We ran LAK with a full core hole on r2SCAN geometries on an O atom (of a hydroxyl; neighbours Ga at 2.00 Å (which has 6 O), In at 2.18 Å (6 O), In at 2.51 Å (6 O); H at 0.993 Å; 0.99 Å from the defect) at interstitial H (charge +1; as a hydroxyl; nearest metals Ga at 2.4 Å, In at 2.6 Å, In at 2.6 Å, In at 2.9 Å and Ga at 3.2 Å) in a-InGaZnO (In:Ga:Zn = 4:1:1) (1 eV line broadening, absolute energy scale set by the measured peak of ZnO) (remark: not checked against measurements; a learned potential made the glass) and found that its peak cross-section of the O K-edge absorption (1st of 3 peaks) is 1.08 Mb, its peak cross-section of the O K-edge absorption (2nd of 3 peaks) is 1.10 Mb and its peak cross-section of the O K-edge absorption (3rd of 3 peaks) is 0.36 Mb.

When an O atom (neighbours In at 2.05 Å (which has 5 O), Zn at 2.06 Å (4 O), Zn at 2.06 Å (4 O), Zn at 2.09 Å (4 O)) in amorphous InGaZnO4 with a low mass density of 5.24 g cm⁻³ (defect-free, melt-quenched sample 4, broadened by 1 eV, energy scale aligned to the experimental peak of ZnO) is calculated with LAK with a full core hole on r2SCAN geometries (remark: not checked against measurements; a learned potential made the glass), the peak cross-section of the O K-edge absorption (1st of 4 peaks) is 1.02 Mb, the peak cross-section of the O K-edge absorption (2nd of 4 peaks) is 1.02 Mb, the peak cross-section of the O K-edge absorption (3rd of 4 peaks) is 0.37 Mb and the peak cross-section of the O K-edge absorption (4th of 4 peaks) is 0.39 Mb.

When an O atom (of a hydroxyl; neighbours Ga at 1.93 Å (which has 5 O), In at 2.12 Å (5 O); H at 0.993 Å; 0.99 Å from the defect) at interstitial H (charge +1; as a hydroxyl; nearest metals Ga at 2.4 Å, In at 2.6 Å, In at 2.6 Å, In at 2.9 Å and In at 3.2 Å) in amorphous indium-gallium oxide (1:1 In:Ga) (1 eV line broadening, absolute energy scale set by the measured peak of ZnO) is calculated with LAK with a full core hole on r2SCAN geometries (remark: not checked against measurements; a learned potential made the glass), the peak cross-section of the O K-edge absorption (1st of 2 peaks) is 1.57 Mb and the peak cross-section of the O K-edge absorption (2nd of 2 peaks) is 0.39 Mb.

When an O atom (neighbours In at 2.12 Å (which has 5 O), In at 2.16 Å (6 O), In at 2.21 Å (6 O), In at 2.25 Å (7 O)) in amorphous In-Ga-Zn oxide (In:Ga:Zn = 2:1:2) (defect-free, quenched sample 1, 1 eV broadening, energy scale calibrated to ZnO's measured peak) is calculated with LAK with a full core hole on r2SCAN geometries (remark: not checked against measurements; a learned potential made the glass), the peak cross-section of the O K-edge absorption (1st of 3 peaks) is 1.28 Mb, the peak cross-section of the O K-edge absorption (2nd of 3 peaks) is 0.67 Mb and the peak cross-section of the O K-edge absorption (3rd of 3 peaks) is 0.43 Mb.

We ran r2SCAN with half a core hole on an O atom (neighbours Ga at 1.85 Å (which has 4 O), Zn at 2.01 Å (4 O), Zn at 2.04 Å (3 O), Zn at 2.29 Å (4 O); 3.11 Å from the defect) at an O vacancy (charge 0; the missing O was bonded to 1 In and 2 Zn; nearest metals Zn at 1.6 Å, Zn at 1.7 Å, In at 1.9 Å, Zn at 3.0 Å and Zn at 3.0 Å) in a-InGaZnO (In:Ga:Zn = 1:3:6) (1 eV line broadening, absolute energy scale set by the measured peak of ZnO) (remark: not checked against measurements; a learned potential made the glass) and found that its peak cross-section of the O K-edge absorption (1st of 2 peaks) is 1.26 Mb and its peak cross-section of the O K-edge absorption (2nd of 2 peaks) is 0.66 Mb.

When an O atom (neighbours In at 2.09 Å (which has 5 O), In at 2.17 Å (5 O), In at 2.19 Å (5 O); 2.44 Å from the defect) at an O vacancy (charge +2; the missing O was bonded to 4 In; nearest metals In at 2.3 Å, In at 2.4 Å, In at 2.5 Å, In at 2.6 Å and In at 3.6 Å) in amorphous In-Ga-Zn oxide (In:Ga:Zn = 3:1:1) (1 eV broadening, energy scale calibrated to ZnO's measured peak) is calculated with r2SCAN with a full core hole (remark: not checked against measurements; a learned potential made the glass), the peak cross-section of the O K-edge absorption (1st of 3 peaks) is 0.93 Mb, the peak cross-section of the O K-edge absorption (2nd of 3 peaks) is 0.96 Mb and the peak cross-section of the O K-edge absorption (3rd of 3 peaks) is 0.39 Mb.

We ran r2SCAN with half a core hole on an O atom (neighbours In at 2.05 Å (which has 4 O), In at 2.12 Å (6 O), In at 2.20 Å (5 O); 2.12 Å from the defect) at an O vacancy (charge +2; the missing O was bonded to 4 In; nearest metals In at 2.2 Å, In at 2.5 Å, In at 2.9 Å, In at 3.0 Å and In at 3.6 Å) in amorphous In2O3 (a-In2O3) (1 eV line broadening, absolute energy scale set by the measured peak of ZnO) (remark: not checked against measurements; a learned potential made the glass) and found that its peak cross-section of the O K-edge absorption (1st of 2 peaks) is 1.26 Mb and its peak cross-section of the O K-edge absorption (2nd of 2 peaks) is 0.80 Mb.

When the mean spectrum of 8 random O atoms in a-InGaZnO (In:Ga:Zn = 3:1:2) (defect-free, melt-quenched sample 1, broadened by 1 eV, energy scale aligned to the experimental peak of ZnO) is calculated with LAK with a full core hole on r2SCAN geometries (remark: not checked against measurements; a learned potential made the glass), the peak cross-section of the O K-edge absorption (the only peak) is 0.90 Mb.

We ran r2SCAN with half a core hole on an O atom (of a hydroxyl; neighbours Zn at 2.02 Å (which has 4 O), Ga at 2.14 Å (6 O), In at 2.28 Å (5 O); H at 0.972 Å; 0.97 Å from the defect) at interstitial H (charge +1; as a hydroxyl; nearest metals Zn at 2.4 Å, Zn at 2.5 Å, Ga at 2.6 Å, Zn at 2.7 Å and In at 2.7 Å) in a-InGaZnO (In:Ga:Zn = 1:3:2) (1 eV line broadening, absolute energy scale set by the measured peak of ZnO) (remark: not checked against measurements; a learned potential made the glass) and found that its peak cross-section of the O K-edge absorption (1st of 3 peaks) is 1.26 Mb, its peak cross-section of the O K-edge absorption (2nd of 3 peaks) is 1.19 Mb and its peak cross-section of the O K-edge absorption (3rd of 3 peaks) is 0.80 Mb.

We ran r2SCAN with half a core hole on an O atom (neighbours In at 2.08 Å (which has 5 O), In at 2.11 Å (6 O), In at 2.15 Å (5 O)) in amorphous In-Ga-Zn oxide (In:Ga:Zn = 4:2:3) (defect-free, quenched sample 2, 1 eV broadening, energy scale calibrated to ZnO's measured peak) (remark: not checked against measurements; a learned potential made the glass) and found that its peak cross-section of the O K-edge absorption (1st of 3 peaks) is 1.19 Mb, its peak cross-section of the O K-edge absorption (2nd of 3 peaks) is 0.84 Mb and its peak cross-section of the O K-edge absorption (3rd of 3 peaks) is 0.53 Mb.